Computed values

| crystal | space group | theory | transport spin polarisation P_t (negative for minority spin) [%] | square root of the Fermi-surface average of v_F² [10⁵ m/s] | ħω_p (minimum over directions) [eV] | resistivity–MFP product [10⁻¹⁶ Ω m²] | ρλ figure of merit along the optimum axis [10⁻¹⁶ Ω m²] | highest ρλ among the transport axes [10⁻¹⁶ Ω m²] |
|---|---|---|---|---|---|---|---|---|
| alpha′-Ag3In | Pm-3m | r²SCAN+rVV10 | 0.00 | 13.57 | 8.63 | 9.2 | 9.2 | 9.2 |